Calculated properties

Calculations on Bi2RuFeO6 (R3) (+2% biaxial strain in the (0001) plane) with PET-OMat-S (machine-learned potential) yield a volume of 13 Å^3/atom. Calculations on CaAl2TiO6 (I-42m) with SevenNet-l3i5 (machine-learned potential) yield a volume of 10 Å^3/atom.